Simulation summary

Calculations on one Mn atom on free-standing single-layer h-BN with one missing B atom, under 2% biaxial tensile strain with RPBE on r2SCAN+rVV10 geometries (remark: the same calculation in r2SCAN+rVV10 missed its lab check) yield a relative energy of the deepest site (zero: adatom on pristine sheet) of -7.67 eV and an energy at the top of the pass-through path measured from the adatom state on the pristine monolayer of -7.11 eV.
Calculations on 1H-MoSe$_{2}$ monolayer, free-standing, with one top-side Se point vacancy and one Pb atom with RPBE on r2SCAN+rVV10 geometries (remark: the same calculation in r2SCAN+rVV10 missed its lab check) yield a relative energy of the deepest site (zero: adatom on pristine sheet) of -1.86 eV and an energy at the top of the pass-through path measured from the adatom state on the pristine monolayer of 4.53 eV.
Calculations on one C atom on free-standing monolayer h-BN with a divacancy with HSE06-D3(BJ) on r2SCAN+rVV10 geometries (remark: r2SCAN+rVV10 missed the one such barrier measured; the top is a crossing of two spin states, not a saddle; partly strain, at r2SCAN+rVV10's lattice constant) yield a TS energy for passing through the layer relative to the pristine-layer adatom of -7.86 eV.
With HSE06-D3(BJ) on r2SCAN+rVV10 geometries, we obtain for a single Si atom on freestanding graphene with one O-substituted nanopore (six-carbon ring removed, all 6 rim C atoms replaced) (remark: barely checked against measurements; bonds of the sheet break open) a change in adsorption energy from the pristine sheet to the deepest site, negative if more strongly bound of -2.24 eV.